Formula, Symmetry, Method, CBM effective mass [m_e]
Ti2GaCuO6, No. 146, GGA-PBEsol, 2.72
PtRbCsC2, No. 156, GGA-PBEsol, 0.32